Simulation summary

r2SCAN+rVV10 run on amorphous SiO₂ surface carrying 4.1 × 10¹⁴ OH/cm², band of the Si-O stretch of OH bonded to Si (one mode per cell) at the reacting site after the step O-H* + (O)2Hf(NEtMe)2* → (O)3Hf(NEtMe)* + HNEtMe (earlier: Hf(NEtMe)4 binds at O-H and loses NEtMe as HNEtMe, then the grafted group loses NEtMe as HNEtMe to another O-H), 1.5 nm² cell (remark: not checked against measurements; one small patch, and a learned potential made the glass; the product may have lower forms) finished: IR intensity per cell from the dynamic dipole normal to the surface = 15 km/mol
PBEsol ΔSCF on HSE06 geometries run on amorphous Al2O3 on amorphous InGaZnO4, O atom (bonded to 3 Al at 1.80 to 1.90 Å; 2.8 Å from the defect's centre; 1.0 Å into the amorphous Al2O3 from the interface) at an O vacancy with added F (charge +1; 0.9 Å into the amorphous Al2O3 from the interface) in a stack (remark: atoms' shifts narrowly missed their lab check; one small model of the interface; includes a wider rearrangement of the stack; atoms move off their sites) finished: O 1s core-level shift relative to the same atom in the defect-free structure = 1.57 eV, contribution of initial-state effects to the oxygen 1s XPS shift compared with the same atom without the defect = 1.41 eV, screening part of the defect-induced O 1s core-level shift (same atom, with vs. without the defect) = 0.16 eV
r²SCAN run on TiSi [Pnma], (010) surface, FeB-type structure, axes b < c < a, 18.2 Å slab, relaxed in the 1×1 cell, cut between atomic planes 1.82 Å apart, with Ti and Si outermost on both sides, for the outermost Si atom finished: atomic displacement along the outward surface normal from the bulk-truncated position = 0.09 Å, lateral displacement relative to the bulk-terminated position = 0.18 Å, QTAIM atomic charge = -1.09 e, shortest Si-Si interatomic distance = 2.366 Å
optB88-vdW//rev-vdW-DF2 run on the reaction cyclo[CH(O)CHCHCHCHCH]* + O* → cyclo[CCHCHCH(O)CHCH]* + OH* on Ir(100) (remark: not checked against measurements) finished: energy change of the surface reaction, each species adsorbed on its own = -0.01 eV
binary-encounter-Bethe (BEB) theory on G0W0 levels//ωB97X-D3(BJ) run on gaseous Si(NH2)3, name: triamidosilicon (remark: not checked against measurements) finished: total electron ionization cross section at 50 eV = 11.6 Å², total electron ionization cross section at 70 eV = 12.2 Å², total electron ionization cross section at 100 eV = 11.8 Å², total electron ionization cross section at 200 eV = 9.26 Å², total electron ionization cross section at 500 eV = 5.40 Å², total electron ionization cross section at 1000 eV = 3.26 Å²
harmonic transition-state theory on RPBE//rev-vdW-DF2 run on reaction Ru(Me-amd)2(CO)2* → Ru(CH3NC(CH3)NCH2)(Me-amd)(CO)2* + H* on Ru(0001) precovered with 10.1 H per nm², 1.59 nm² cell, Me-amd: N,N'-dimethylacetamidinate (remark: a stray imaginary mode, so a lower structure may lie near; the search may have missed a lower arrangement of the layer; may be too fast, as any rise to the separated fragments isn't counted; the reactant is unbound in this method, so this means little) finished: log₁₀ of the forward rate constant kf (s⁻¹) at 200 °C = 7.6, log₁₀ of the forward rate constant kf (s⁻¹) at 300 °C = 8.7, log₁₀ of the forward rate constant kf (s⁻¹) at 400 °C = 9.4
r2SCAN on HSE06 geometries run on 4H-silicon carbide [P6₃mc, No. 186], pair made of vanadium at the Si position and a C-site vacancy, 4H polytype, charge 0, spin 1/2, on the hexagonal site of C and the hexagonal site of Si, about Cs symmetry, nucleus: C with 3 Si at 1.86 to 1.89 Å and 1 V at 2.05 Å, 2.05 Å from the atom with the most spin (remark: in a test radical the isotropic part was over 25% off the all-electron value) finished: ¹³C Fermi contact term a = -15.4 MHz, dipolar part of the ¹³C hyperfine interaction, (A∥ − A_iso)/2 = -0.45 MHz
HSE06 run on HfZrO4 [Cmmm], Rh on Hf's site, with the pure elements as reservoirs (remark: a hybrid suits this metal reservoir poorly; not checked against measurements) finished: formation energy in the -3 charge state with the Fermi level at the valence band maximum = 19.31 eV
LAK on r2SCAN geometries run on AlN (space group P6_3mc) doped with 6.7×10²⁰ cm⁻³ of Te replacing 1.39% of the N atoms, periodic array of neutral dopants, at the undoped r2SCAN lattice, site symmetry m, no spin-orbit coupling (remark: not checked against measurements) finished: ΔE on doping of the lowest split CBM level (minority spin) = -0.110 eV, spectral weight of the lowest minority-spin CBM-derived level = 79 %, ΔE on doping, 2nd-lowest split CBM level (minority spin) = 0.415 eV, minority-spin spectral weight of the second-lowest level of the split conduction band edge = 12 %
HSE06 on r2SCAN+rVV10 geometries run on t-phase (P42/nmc) HfO₂ with Gd and Si dopants on 12.5% and 6.25% of the cation sites and compensating vacancies on 3.12% of the O sublattice, stress-free, one quasi-random Hf26Gd4Si2O62 cell (remark: not checked against measurements; the polar phase is strongly distorted; the tetragonal cell is distorted, and is tetragonal only on average; 4f levels left out) finished: HOMO offset relative to the polar orthorhombic Pca2_1 phase, with levels aligned at the anions = -0.21 eV, lowest unoccupied level relative to that of the polar Pca21 phase, aligned at the anions = 0.20 eV
RPBE//rev-vdW-DF2 run on reaction Rh(EtCp)(cod)* → Rh(cod)* + (EtCp)* on Rh(111) precovered with 10.2 H per nm², 1.57 nm² cell, cod: 1,5-cyclooctadiene (remark: the path may rise further; only an estimate, as no saddle converged; the reactant is unbound in this method, so this means little) finished: transition-state energy relative to the adsorbed reactant = 0.68 eV
r2SCAN on HSE06 geometries run on wurtzite aluminum nitride [P6₃mc, No. 186], pair made of Ca at the Al position and Ca at the Al position, charge -1, spin 1/2, about Cs symmetry, nucleus: Al with 4 N at 1.84 to 1.89 Å, 1.84 Å from the atom with the most spin, mean of 2 alike (remark: the isotropic part lacks core polarization) finished: isotropic component of the aluminum-27 hyperfine interaction = -28.5 MHz, b(²⁷Al) = (A∥ − A_iso)/2 = 0.70 MHz
DD-r2SCAN run on diamond cubic Si [Fd-3m], Sn on Si's site next to interstitial C, net spin 1 μB at charge +1 and 0 μB at charge 0 (remark: such values missed their lab check) finished: emission FWHM at 0 K for electron capture in charge state +1 = 0.13 eV, free-to-bound emission linewidth at 0 K (hole capture in charge state 0) = 0.12 eV
ωB97M-V//ωB97X-D3(BJ) run on gaseous NbF4(NHtBu), name: (tert-butylamido)tetrafluoroniobium finished: energy of the relaxed anion relative to the anion at the neutral geometry = -0.55 eV
DD-r2SCAN run on sapphire (alumina), interstitial N, net spin 1 μB at charge +2 and 2 μB at charge +1 (remark: the same atoms are lower as another defect; a lower electronic state was found; such values missed their lab check) finished: vertical emission energy for radiative electron capture at charge state +2 = 1.03 eV, vertical defect-to-conduction-band transition energy, initial charge +1 = 9.98 eV, Eem for hole capture at q = +1 (vertical, if radiative) = 0.16 eV, vertical excitation energy from the VBM to the defect level, initial charge state +2 = 9.12 eV
HSE06 (partly with r2SCAN force constants) + T-matrix and Boltzmann transport run on bixbyite indium oxide [Ia3̄, No. 206], B at the In position, C2-symmetric In site, charge +2, B relaxed off the site, no free-carrier scattering, 1e20 defects/cm³ (remark: the same calculation in r2SCAN missed its lab check on dopants that give free carriers; the defect's scattering is probably a little low) finished: phononic thermal conductivity kph at 200 K = 13.9 W/m·K, phononic thermal conductivity kph at 400 K = 7.36 W/m·K, phononic thermal conductivity kph at 600 K = 5.31 W/m·K
r²SCAN run on non-crystalline Ga-Zn oxide of metal composition Ga:Zn = 1:2, Ga atom (neighbours O at 1.84, 1.87, 1.88 and 1.88 Å; nearest metal Zn at 2.87 Å; 2.49 Å from the defect) at interstitial H (charge +1; as a hydroxyl; nearest metals Zn at 2.3 Å, Zn at 2.4 Å, Ga at 2.5 Å, Zn at 2.8 Å and Zn at 3.0 Å) (remark: not checked against measurements; a learned potential made the glass; without the cell's charged background, about 0.2 eV higher per unit of positive charge; with the core hole its sign may differ) finished: initial-state chemical shift of the Ga 1s binding energy from its mean in the defect-free film = 0.35 eV, Ga 1s binding energy shift in the initial-state approximation, relative to the same atom without the defect = -0.14 eV
PBEsol at r2SCAN's lattice run on baddeleyite-type hafnium oxide, pair made of Nb at the Hf position and Si at the Hf position, charge 0, C1 symmetry, local vibrational mode: the 2nd highest of 2, mainly a stretch of O-Si (remark: its lab check passed, but had no case like this; may lie within the host's longitudinal optical band) finished: harmonic frequency ω = 833 cm⁻¹
r2SCAN+rVV10 run on amorphous SiO₂ with one OH group per six Si atoms (Si₃₆O₇₅H₆ model), reaction Si-O + CH3OH → Si-OCH3 + H-O of one molecule with one Si-O bond, at one 1.63 Å bond picked for a low transition state, with the attacked Si bonded to 4 O, and the leaving O to 2 Si at an angle of 136° to the bond (remark: barely checked against measurements; the glass is a bond-switching model; probably about 0.2 eV too low, to judge by coupled cluster on molecules) finished: ΔE‡ (relative to the separated gas molecule and glass) = 0.37 eV
optB88-vdW on rev-vdW-DF2 geometries run on bare TiN(100), ordered monolayer of the sulfonic acid C18H38O3S (R-SO3H → RSO3* + ½ H2, R = octadecyl), 3.74 molecules per nm², 1 per cell (remark: this kind of calculation missed its lab check; such changes were mostly too negative; noisy by about 0.05 eV) finished: work function change upon coating = 1.10 eV
r²SCAN run on Si dangling bond (backed by one Ge, one O and one Si) with added OH near the interface of SiO2 on Si0.5Ge0.5(001) strained to Si, 0.7 Å into the Si0.5Ge0.5 from interface 2 (remark: one site in one model; shallow levels aren't counted; a lower structure may be missing) finished: stable charge state across the Si₀.₅Ge₀.₅ band gap = 0.00 e
HSE06-D3(BJ)//r2SCAN+rVV10 run on H-covered Ge(001)-2×1, reaction CH3(g) + H* → CH4(g) (abstraction by a radical) at a surface Ge atom, 2.56 nm² cell (remark: not checked against measurements) finished: ΔE_ads before reaction (negative if bound) = -0.18 eV, E_rxn (separated products vs. separated reactants) = -1.61 eV, reaction energy to the adsorbed product state, referenced to the separated reactants, before desorption = -1.78 eV, energy needed to release the adsorbed product into the gas phase = 0.17 eV
transition-state theory with Eckart tunneling on PBE0-D3(BJ)//ωB97X-D3(BJ) run on the gas-phase protolysis SiI(CH3)3 + HI → SiI2(CH3)2 + CH4 (remark: the same calculation in ωB97M-V missed its lab check on rates) finished: log₁₀ of the second-order rate constant (cm³ molecule⁻¹ s⁻¹) in the infinite-pressure limit at 100 °C = -32.6, log₁₀ of the second-order rate constant (cm³ molecule⁻¹ s⁻¹) in the infinite-pressure limit at 200 °C = -28.6, log₁₀ of the second-order rate constant (cm³ molecule⁻¹ s⁻¹) in the infinite-pressure limit at 300 °C = -26.0, log₁₀ of the second-order rate constant (cm³ molecule⁻¹ s⁻¹) in the infinite-pressure limit at 400 °C = -24.1
r2SCAN+rVV10 run on H-terminated diamond(100)-(2×1) with one H per dimer atom, etch step (*C)CH3 + H(g) → *C• + CH4(g) (H• breaking the last C-C back bond; once the site has reacted with 2 H2), 1.01 nm² cell (remark: not checked against measurements) finished: adsorption energy of the reactant in the initial state, negative when bound = -0.10 eV, reaction energy at infinite separation of both reactants and products = -4.00 eV, reaction energy to the adsorbed products, referenced to the separated reactants, excluding desorption = -4.15 eV, energy of the desorbed gaseous product relative to its adsorbed state = 0.15 eV